Simulation summary

Q: What does r2SCAN give for a (110)-oriented AlRu<sub>2</sub>W surface (space group P4/mmm) (4.2 Å film)?
A: The average nearest-neighbor distance ⟨d<sub>NN</sub>⟩ is 2.558 Å, the geometric slab thickness excluding atomic radii is 2.268 Å and the minimum interatomic distance is 2.524 Å.

Q: What does HSE06 give for a (100)-oriented AlAgMg<sub>2</sub>Se<sub>4</sub> surface (space group I-42m) (8.9 Å film)?
A: The average nearest-neighbor distance ⟨d<sub>NN</sub>⟩ is 2.421 Å, the geometric slab thickness excluding atomic radii is 9.213 Å and the minimum interatomic distance is 2.311 Å.

Q: What does PBEsol give for a (10-10) slab of PbZnCa (about 12 Å thick, with In for the outermost Zn)?
A: The average nearest-neighbor distance ⟨d<sub>NN</sub>⟩ is 2.953 Å, the vertical height h between the lowest and highest atoms is 11.62 Å and the shortest interatomic distance between a substituted site and the remainder of the film is 3.127 Å.

Task: estimate the r2SCAN result for a (11-20)-oriented Sc<sub>2</sub>AsS surface (space group R-3m) (9.3 Å film).
Answer: average nearest-neighbor distance ⟨d<sub>NN</sub>⟩ 2.583 Å, geometric slab thickness excluding atomic radii 7.952 Å and minimum interatomic distance 2.491 Å

Task: estimate the r2SCAN result for the (11-20) surface of hcp Sn (space group P63/mmc) (11.8 Å film).
Answer: average nearest-neighbor distance ⟨d<sub>NN</sub>⟩ 3.102 Å, geometric slab thickness excluding atomic radii 9.593 Å and minimum interatomic distance 3.068 Å

Task: estimate the HSE06 result for a (010)-oriented ordered Ba<sub>0.5</sub>Ca<sub>0.5</sub>O surface (space group Pnma) (5.5 Å film).
Answer: average nearest-neighbor distance ⟨d<sub>NN</sub>⟩ 2.270 Å, geometric slab thickness excluding atomic radii 4.877 Å and minimum interatomic distance 2.152 Å

Task: estimate the r2SCAN result for a (11-20)-oriented GaHf<sub>4</sub>AsN<sub>2</sub> surface (space group P-6m2) (4.9 Å film).
Answer: average nearest-neighbor distance ⟨d<sub>NN</sub>⟩ 2.287 Å, geometric slab thickness excluding atomic radii 4.217 Å and minimum interatomic distance 2.100 Å

Task: estimate the r2SCAN result for a (10-10)-oriented Pt<sub>2</sub>IrY<sub>3</sub>Mg<sub>3</sub> surface (space group P-62m) (12.6 Å film).
Answer: average nearest-neighbor distance ⟨d<sub>NN</sub>⟩ 2.777 Å, geometric slab thickness excluding atomic radii 11.16 Å and minimum interatomic distance 2.653 Å

Task: estimate the HSE06 result for a (10-10)-oriented AgLuTe<sub>2</sub> surface (space group P-3m1) (11.1 Å film).
Answer: average nearest-neighbor distance ⟨d<sub>NN</sub>⟩ 2.984 Å, geometric slab thickness excluding atomic radii 9.966 Å and minimum interatomic distance 2.943 Å

Task: estimate the r2SCAN result for a (10-10)-oriented ordered W<sub>1.5</sub>Mo<sub>1.5</sub>Al surface (space group R32) (4.0 Å film).
Answer: average nearest-neighbor distance ⟨d<sub>NN</sub>⟩ 2.515 Å, geometric slab thickness excluding atomic radii 2.665 Å and minimum interatomic distance 2.414 Å

Q: What does PBEsol give for the (100) surface of HoAu2 (space group I4/mmm) (3.7 Å film)?
A: The average nearest-neighbor distance ⟨d<sub>NN</sub>⟩ is 2.853 Å, the geometric slab thickness excluding atomic radii is 2.223 Å and the minimum interatomic distance is 2.853 Å.

Task: estimate the r2SCAN result for a (010)-oriented Al<sub>2</sub>CuAu<sub>6</sub> surface (space group Fmmm) (11.2 Å film).
Answer: average nearest-neighbor distance ⟨d<sub>NN</sub>⟩ 2.629 Å, geometric slab thickness excluding atomic radii 9.002 Å and minimum interatomic distance 2.583 Å

Task: estimate the r2SCAN result for the (100) surface of MoRh2Cu (space group I4/mmm) (5.8 Å film).
Answer: average nearest-neighbor distance ⟨d<sub>NN</sub>⟩ 2.590 Å, geometric slab thickness excluding atomic radii 3.848 Å and minimum interatomic distance 2.565 Å

Task: estimate the r2SCAN result for a (010)-oriented Mo<sub>2</sub>W<sub>2</sub>Ta<sub>3</sub> surface (space group P-1) (17.9 Å film).
Answer: average nearest-neighbor distance ⟨d<sub>NN</sub>⟩ 2.684 Å, geometric slab thickness excluding atomic radii 16.68 Å and minimum interatomic distance 2.576 Å

Q: What does PBEsol give for the (010) surface of Hf2TiCrC4 (space group C2/m) (6.3 Å film)?
A: The average nearest-neighbor distance ⟨d<sub>NN</sub>⟩ is 1.992 Å, the geometric slab thickness excluding atomic radii is 4.681 Å and the minimum interatomic distance is 1.858 Å.

Q: What does r2SCAN give for a (001)-oriented HfB surface (space group Cmcm) (6.4 Å film)?
A: The average nearest-neighbor distance ⟨d<sub>NN</sub>⟩ is 2.099 Å, the geometric slab thickness excluding atomic radii is 4.944 Å and the minimum interatomic distance is 1.783 Å.